We ran LAK with a full core hole on r2SCAN geometries on an O atom (of a hydroxyl; neighbours Zn at 2.06 Å (which has 4 O), In at 2.16 Å (5 O), In at 2.30 Å (6 O); H at 1.019 Å; 1.02 Å from the defect) at interstitial H (charge +1; as a hydroxyl; nearest metals Zn at 2.3 Å, Zn at 2.4 Å, In at 2.6 Å, In at 2.8 Å and In at 2.9 Å) in a-InZnO (In:Zn = 1:3) (remark: such values missed their lab check; a learned potential made the glass) and found that its shift of the onset of the O K-edge absorption (relative to the same atom without the defect) is 1.78 eV and its shift of the centroid of the O K-edge absorption (relative to the same atom without the defect) is 1.30 eV.

We ran r2SCAN with half a core hole on an O atom (of a hydroxyl; neighbours Ga at 1.99 Å (which has 5 O), Zn at 2.25 Å (4 O), In at 2.28 Å (6 O); H at 1.003 Å; 1.0 Å from the defect) at interstitial H (charge +1; as a hydroxyl; nearest metals Zn at 2.3 Å, In at 2.4 Å, Ga at 2.6 Å, In at 2.6 Å and Ga at 2.8 Å) in amorphous mixed oxide of indium, gallium and zinc in the atomic proportions 1:2:1 (remark: such values missed their lab check; a learned potential made the glass) and found that its shift of the onset of the O K-edge absorption (relative to the same atom without the defect) is 1.58 eV and its shift of the centroid of the O K-edge absorption (relative to the same atom without the defect) is 1.15 eV.

When an O atom (of a hydroxyl; neighbours Zn at 2.04 Å (which has 5 O), In at 2.22 Å (6 O); H at 0.972 Å; 0.97 Å from the defect) at interstitial H (charge +1; as a hydroxyl; nearest metals Zn at 2.5 Å, Ga at 2.6 Å, In at 2.6 Å, Zn at 2.9 Å and In at 3.1 Å) in non-crystalline InGaZnO4 formed by cooling at 270 kelvin per picosecond is calculated with LAK with a full core hole on r2SCAN geometries (remark: such values missed their lab check; a learned potential made the glass), the shift of the onset of the O K-edge absorption (relative to the same atom without the defect) is 1.27 eV and the shift of the centroid of the O K-edge absorption (relative to the same atom without the defect) is 0.86 eV.